Computed values

We ran optB88-vdW//r2SCAN+rVV10 on the reaction O-H* + MoOF4 → O-MoOF3* + HF at a full inhibitor layer of (dimethylamino)trimethylsilane (bound by SiMe3(NMe2) + H* → SiC3H9* + C2H7N; 2.7 per nm²) on amorphous Al2O3 with 7.2 OH per nm² (1.11 nm² cell) (remark: not checked against measurements; one patch of a glass that a learned potential made; the slab has a lower form) and found that its transition-state energy (relative to the separated reactants) is 0.17 eV, its activation barrier (from the adsorbed state) is 0.90 eV, its shift of the transition-state energy by the inhibitor (inhibited less uninhibited surface, each at its best site) is 1.38 eV, its reaction energy (from the separated reactants to the adsorbed products) is -0.36 eV and its reaction energy (from the separated reactants to the separated products) is 0.01 eV.
We ran rev-vdW-DF2//r2SCAN+rVV10 on the reaction Ru(EtCp)2 → Ru(EtCp)* + EtCp* (Ru(EtCp)2 = bis(ethylcyclopentadienyl)ruthenium) at a full inhibitor layer of butanal (bound by butanal → C4H7O* + ½ H2; 5.9 per nm²) on bare molybdenum(110) (1.54 nm² cell) (remark: not checked against measurements; a structure isn't fully relaxed; from a constrained structure, not a true saddle; its electronic state is in doubt) and found that its transition-state energy (relative to the separated reactants) is 8.31 eV, its activation barrier (from the adsorbed state) is 8.85 eV and its shift of the transition-state energy by the inhibitor (inhibited less uninhibited surface, each at its best site) is 10.48 eV.
We ran rev-vdW-DF2//r2SCAN+rVV10 on the reaction Ru(tmm)(CO)3 → C7H5O3Ru* + H* (by C-H scission; Ru(tmm)(CO)3 = tricarbonyl(trimethylenemethane)ruthenium) at a full inhibitor layer of ethanol (bound by EtOH → C2H5O* + ½ H2; 5.4 per nm²), less one molecule per cell, on bare cobalt(0001) (1.47 nm² cell) (remark: not checked against measurements; the inhibitors move aside, over an unknown barrier; the reference layer relaxed to a lower form; the top may be a constrained point on the way into the layer) and found that its transition-state energy (relative to the separated reactants) is 0.64 eV and its shift of the transition-state energy by the inhibitor (inhibited less uninhibited surface, each at its best site) is 2.83 eV.
When the reaction [C4H9S]* + HfCl4 → Cl* + [C4H9S]HfCl3 at a full inhibitor layer of butanethiol (bound by BuSH + OH* → C4H9S* + H2O; 5.6 per nm²), less one molecule per cell, on Cu2O(100) slab with 5.6 bridge-bonded OH per nm² (native Cu oxide model) (1.43 nm² cell) is calculated with optB88-vdW//r2SCAN+rVV10 (remark: not checked against measurements; from a constrained structure, not a true saddle; the true top may be higher), the transition-state energy (relative to the separated reactants) is 1.69 eV and the activation barrier (from the adsorbed state) is 2.25 eV.
We ran r2SCAN+rVV10 on the reaction TiCl4 → TiCl3* + Cl* on non-crystalline HfO2 with 6.7 surface OH groups per square nanometer (1.19 nm² cell) (remark: this method missed its lab check on barriers; a lower path may exist; a proton moves first, over the path's highest saddle; one patch of a glass that a learned potential made; other bonds change too) and found that its transition-state energy (relative to the separated reactants, after a proton's move) is -1.68 eV.
We ran PBE0-D3(BJ) on r2SCAN+rVV10 geometries on the reaction Si-N + HF → Si-F + H-N of one molecule with one Si-N bond in hydrogenated a-SiCN containing 39 atom % H (Si36N22C28H54 supercell) (at one 1.77 Å bond picked for a low transition state, with the attacked Si bonded to 1 H and 3 N, and the leaving N to 1 H and 2 Si at angles of 114° and 126° to the bond) (remark: barely checked against measurements; the glass is a bond-switching model; probably about 0.2 eV too low, to judge by coupled cluster on molecules; the highest of 2 saddles) and found that its transition-state energy (relative to the free gas and the empty glass) is -0.22 eV and its activation barrier (from the molecule's lowest state beside the bond) is 0.45 eV.
We ran r2SCAN+rVV10 on the reaction O-H* + Ru(chd)(CO)3 → O-Ru(CO)3(chd·H)* (Ru(chd)(CO)3 = tricarbonyl(1,3-cyclohexadiene)ruthenium) on Mo native oxide, modeled as a-MoO3 with 4.1 OH/nm² (1.46 nm² cell) (remark: this method missed its lab check on barriers; one patch of a glass that a learned potential made) and found that its transition-state energy (relative to the separated reactants) is -0.06 eV.
When the reaction Ru(EtCp)* + H2 → RuH(EtCp)* + H* (with that H on an atom that held the fragment) on amorphous Si3N4 with 4.3 NH2 and 4.3 NH per nm², carrying the product of N-H* + Ru(EtCp)2 → N-Ru(EtCp)* + EtCpH (1.16 nm² cell) is calculated with ωB97M-V//r2SCAN+rVV10 (remark: not checked against measurements; its edge-sharing tetrahedra may be unusually reactive; one patch of a glass that a learned potential made; the precursor's own reaction is doubtful; the reference surface relaxed to a lower form; the slab has a lower form), the transition-state energy (relative to the separated reactants) is 0.27 eV and the reaction energy (from the separated reactants to the adsorbed products) is -0.60 eV.
When the reaction RuO4 → RuO3* + O* at a full inhibitor layer of thiophene (bound by thiophene → C4H3S* + ½ H2; 3.9 per nm²), less one molecule per cell, on pristine (100) surface of TiN (1.78 nm² cell) is calculated with optB88-vdW//r2SCAN+rVV10 (remark: not checked against measurements; an unconfirmed saddle; its electronic state is in doubt; other bonds change too), the transition-state energy (relative to the separated reactants) is -5.43 eV and the shift of the transition-state energy by the inhibitor (inhibited less uninhibited surface, each at its best site) is 0.64 eV.
When the reaction [C2H3O2]* + AlMe3 → Me* + [C2H3O2]AlMe2 (AlMe3 = trimethylaluminium) at a full inhibitor layer of acetic acid (bound by AcOH + OH* → C2H3O2* + H2O; 3.4 per nm²) on non-crystalline SiO2 with 4.1 surface OH groups per square nanometer (1.45 nm² cell) is calculated with ωB97M-V//r2SCAN+rVV10 (remark: not checked against measurements; from a constrained structure, not a true saddle; one patch of a glass that a learned potential made; the slab has a lower form), the transition-state energy (relative to the separated reactants) is -0.09 eV and the activation barrier (from the adsorbed state) is 1.15 eV.
When the reaction Ru(EtCp)(NC4H4) → C11H12NRu* + H* (by C-H scission; Ru(EtCp)(NC4H4) = (ethylcyclopentadienyl)(pyrrolyl)ruthenium) at a full inhibitor layer of (dimethylamino)trimethylsilane (bound by SiMe3(NMe2) → SiC5H14N* + ½ H2; 1.9 per nm²) on bare ruthenium(0001) (1.57 nm² cell) is calculated with r2SCAN+rVV10 (remark: not checked against measurements; the inhibitors move aside, over an unknown barrier; the top may be a constrained point on the way into the layer), the transition-state energy (relative to the separated reactants) is 0.03 eV and the shift of the transition-state energy by the inhibitor (inhibited less uninhibited surface, each at its best site) is 3.48 eV.
We ran PBE0-D3(BJ) on r2SCAN+rVV10 geometries on the reaction Ge-S + H2O → Ge-OH + H-S of one molecule with one Ge-S bond in amorphous phase of GeS2 (lowest found in a search over such bonds) (remark: barely checked against measurements; a learned potential made the glass; probably about 0.2 eV too low, to judge by coupled cluster on molecules; the attacked bond doesn't fully break) and found that its transition-state energy (relative to the free gas and the empty glass) is -0.19 eV.
We ran rev-vdW-DF2 on r2SCAN+rVV10 geometries on the reaction Si-N + H2 → Si-H + H-N of one molecule with one Si-N bond in amorphous SiOCN containing 11 atomic percent hydrogen (modeled as Si40O40N18C10H14) (at one 1.77 Å bond picked as typical, with the attacked Si bonded to 1 O, 2 N and 1 C, and the leaving N to 3 Si at angles of 107° and 122° to the bond) (remark: barely checked against measurements; the glass is a bond-switching model; probably about 0.2 eV too low, to judge by coupled cluster on molecules; the attacked bond doesn't fully break) and found that its transition-state energy (relative to the free gas and the empty glass) is 2.46 eV and its activation barrier (from the molecule's lowest state beside the bond) is 1.09 eV.
We ran r2SCAN+rVV10 on the reaction Si-C + HCl → Si-Cl + H-C of one molecule with one Si-C bond in organosilicate glass (SiCOH) with CH2 as a quarter of its bridges (modelled as Si32C16O48H32) (at one 1.86 Å bond picked as typical, with the attacked Si bonded to 2 O and 2 C, and the leaving C to 2 H and 2 Si at angles of 107°, 110° and 115° to the bond) (remark: barely checked against measurements; the glass is a bond-switching model; probably about 0.2 eV too low, to judge by coupled cluster on molecules) and found that its transition-state energy (relative to the free gas and the empty glass) is 1.79 eV and its activation barrier (from the molecule's lowest state beside the bond) is 1.75 eV.
When the reaction [C4H10N]* + Hf(NMe2)4 → NMe2* + [C4H10N]Hf(NMe2)3 (Hf(NMe2)4 = tetrakis(dimethylamido)hafnium) at a full inhibitor layer of butylamine (bound by BuNH2 → C4H10N* + ½ H2; 6.1 per nm²), less one molecule per cell, on bare copper(111) (1.48 nm² cell) is calculated with r2SCAN+rVV10 (remark: not checked against measurements; a higher saddle may lie on the way; an inhibitor lifts off the surface, over an unknown barrier; includes a rearrangement of the surface; the top may be a constrained point on the way into the layer), the transition-state energy (relative to the separated reactants) is 1.24 eV.
We ran optB88-vdW//r2SCAN+rVV10 on the reaction O-H* + Hf(NMe2)4 → O-Hf(NMe2)3* + HNMe2 (Hf(NMe2)4 = tetrakis(dimethylamido)hafnium) at a full inhibitor layer of acetic acid (bound by AcOH + OH* → C2H3O2* + H2O; 3.4 per nm²) on OH-terminated a-WO3 (4.1 OH/nm²) as a model for tungsten native oxide (1.46 nm² cell) (remark: not checked against measurements; from a constrained structure, not a true saddle; may be too low, as electrons probably enter the slab's coarsely sampled conduction band; one patch of a glass that a learned potential made; the true top may be higher) and found that its transition-state energy (relative to the separated reactants) is -1.09 eV, its activation barrier (from the adsorbed state) is 0.79 eV and its shift of the transition-state energy by the inhibitor (inhibited less uninhibited surface, each at its best site) is 0.37 eV.
We ran rev-vdW-DF2//r2SCAN+rVV10 on the reaction HfCl4 → HfCl3* + Cl* on disordered RuO2 layer on Ru(0001), with 3.8 OH per nm² (a model of ruthenium's native oxide) (1.57 nm² cell) (remark: r2SCAN+rVV10 missed its lab check on barriers; from a constrained structure, not a true saddle; its electronic state is in doubt; one patch of a glass that a learned potential made) and found that its transition-state energy (relative to the separated reactants) is -1.65 eV.
When the reaction O-H* + Si(nPr)(OMe)3 → O-Si(nPr)(OMe)2* + MeOH (Si(nPr)(OMe)3 = trimethoxy(propyl)silane) on hydroxylated monoclinic ZrO2 (-111) surface with a bridging OH density of 4.5 nm⁻² (1.33 nm² cell) is calculated with HSE06-D3(BJ)//r2SCAN+rVV10 (remark: r2SCAN+rVV10 missed its lab check on barriers), the transition-state energy (relative to the separated reactants) is -1.95 eV.
We ran rev-vdW-DF2//r2SCAN+rVV10 on the reaction [S]* + Hf(NMe2)4 → NMe2* + [S]Hf(NMe2)3* (Hf(NMe2)4 = tetrakis(dimethylamido)hafnium) at a full inhibitor layer of butanethiol (bound by BuSH → C4H9* + S* + ½ H2; 2.7 per nm²) on bare tungsten(110) (1.48 nm² cell) (remark: not checked against measurements; from a constrained structure, not a true saddle) and found that its transition-state energy (relative to the separated reactants) is 0.42 eV and its activation barrier (from the adsorbed state) is 1.19 eV.
We ran r2SCAN+rVV10 on the reaction O-H* + Ru(EtCp)2 → O-Ru(EtCp)* + EtCpH (Ru(EtCp)2 = bis(ethylcyclopentadienyl)ruthenium) at a full inhibitor layer of (dimethylamino)trimethylsilane (bound by SiMe3(NMe2) + H* → SiC3H9* + C2H7N; 3.4 per nm²), less one molecule per cell, on amorphous InGaZnO4 with 6.9 OH per nm² (1.16 nm² cell) (remark: not checked against measurements; one patch of a glass that a learned potential made; the slab has a lower form) and found that its transition-state energy (relative to the separated reactants) is 3.35 eV, its activation barrier (from the adsorbed state) is 4.08 eV, its shift of the transition-state energy by the inhibitor (inhibited less uninhibited surface, each at its best site) is 2.72 eV, its reaction energy (from the separated reactants to the adsorbed products) is 2.44 eV and its reaction energy (from the separated reactants to the separated products) is 2.33 eV.
We ran r2SCAN+rVV10 on the reaction Si-Si + HF → Si-F + H-Si of one molecule with one Si-Si bond in hydrogenated amorphous silicon, with 10% H (modelled as H12Si108) (at one 2.45 Å bond picked for a low transition state, with the attacked Si bonded to 4 Si, and the leaving Si to 4 Si at angles of 102°, 114° and 118° to the bond) (remark: barely checked against measurements; a learned potential made the glass; other bonds change too; some cells of the glass have a lower form; probably about 0.2 eV too low, to judge by coupled cluster on molecules; the highest of 4 saddles; a higher saddle may lie on the way) and found that its transition-state energy (relative to the free gas and the empty glass) is 0.58 eV.
When the reaction Ru(tmm)(CO)3 → Ru(tmm)(CO)2* + CO* (Ru(tmm)(CO)3 = tricarbonyl(trimethylenemethane)ruthenium) at a full inhibitor layer of 3-hexyne (bound by hexyne → C6H9* + H*; 2.6 per nm²), less one molecule per cell, on clean C54-TiSi2(001) (1.57 nm² cell) is calculated with r2SCAN+rVV10 (remark: not checked against measurements; the slab has a lower form), the transition-state energy (relative to the separated reactants) is -1.14 eV and the shift of the transition-state energy by the inhibitor (inhibited less uninhibited surface, each at its best site) is 1.25 eV.
When the reaction Si-O + HCl → Si-Cl + H-O of one molecule with one Si-O bond in organosilicate glass (SiCOH) with two methyl groups to three Si (modelled as Si27C18O45H54) (at one 1.62 Å bond picked as typical, with the attacked Si bonded to 4 O, and the leaving O to 2 Si at an angle of 139° to the bond) is calculated with r2SCAN+rVV10 (remark: barely checked against measurements; the glass is a bond-switching model; probably about 0.2 eV too low, to judge by coupled cluster on molecules), the transition-state energy (relative to the free gas and the empty glass) is 1.24 eV and the activation barrier (from the molecule's lowest state beside the bond) is 1.64 eV.
When the reaction Si-N + NH3 → Si-NH2 + H-N of one molecule with one Si-N bond in amorphous phase of Si2N2O (at one 1.72 Å bond picked as typical, with the attacked Si bonded to 4 N, and the leaving N to 3 Si at angles of 118° and 128° to the bond) is calculated with PBE0-D3(BJ) on r2SCAN+rVV10 geometries (remark: barely checked against measurements; a learned potential made the glass; probably about 0.2 eV too low, to judge by coupled cluster on molecules; the attacked bond doesn't fully break), the transition-state energy (relative to the free gas and the empty glass) is 2.55 eV and the activation barrier (from the molecule's lowest state beside the bond) is 1.97 eV.
We ran r2SCAN+rVV10 on the reaction Ta-O + H2O → Ta-OH + H-O of one molecule with one Ta-O bond in amorphous phase of Ta2O5 (at one 2.07 Å bond picked as typical, with the attacked Ta bonded to 6 O, and the leaving O to 3 Ta at angles of 106° and 106° to the bond) (remark: barely checked against measurements; a learned potential made the glass; other bonds change too; probably about 0.2 eV too low, to judge by coupled cluster on molecules; the search is unsure in glasses with a metal; the attacked bond doesn't fully break) and found that its transition-state energy (relative to the free gas and the empty glass) is 1.04 eV and its activation barrier (from the molecule's lowest state beside the bond) is 0.94 eV.
When the reaction Si-N + H2O → Si-OH + H-N of one molecule with one Si-N bond in silicon-rich hydrogenated amorphous silicon nitride (SiN:H) with 13% H (modelled as Si52N56H16) (at one 1.81 Å bond picked for a low product, with the attacked Si bonded to 1 H, 2 N and 1 Si, and the leaving N to 3 Si at angles of 107° and 133° to the bond) is calculated with r2SCAN on r2SCAN+rVV10 geometries (remark: barely checked against measurements; the glass is a bond-switching model; probably about 0.2 eV too low, to judge by coupled cluster on molecules; includes a lasting rearrangement of the glass), the transition-state energy (relative to the free gas and the empty glass) is 0.81 eV.
We ran r2SCAN+rVV10 on the reaction O-H* + MoCl5 → O-MoCl4* + HCl at a full inhibitor layer of butanethiol (bound by BuSH + OH* → C4H9S* + H2O; 2.7 per nm²), less one molecule per cell, on non-crystalline TiO2 with 4.1 surface OH groups per square nanometer (1.46 nm² cell) (remark: not checked against measurements; from a constrained structure, not a true saddle; one patch of a glass that a learned potential made; the true top may be higher) and found that its transition-state energy (relative to the separated reactants) is -0.43 eV, its activation barrier (from the adsorbed state) is 1.39 eV and its shift of the transition-state energy by the inhibitor (inhibited less uninhibited surface, each at its best site) is 0.55 eV.
We ran r2SCAN+rVV10 on the reaction Si-O + HBr → Si-Br + H-O of one molecule with one Si-O bond in phosphosilicate glass (PSG) with P:Si = 1:8 (Si32P4O74 model) (at one 1.63 Å bond picked for a low transition state, with the attacked Si bonded to 4 O, and the leaving O to 2 Si at an angle of 127° to the bond) (remark: barely checked against measurements; the glass is a bond-switching model; probably about 0.2 eV too low, to judge by coupled cluster on molecules) and found that its transition-state energy (relative to the free gas and the empty glass) is 0.54 eV and its activation barrier (from the molecule's lowest state beside the bond) is 0.87 eV.